Formula, Space group, System, Method, Remark, Defect formation energy [eV]
TiAl2, Pmmn, "neutral H interstitial, 24-atom cell, Al-rich", TPSS, doubtful: it includes the strain energy of another functional's geometry, -0.62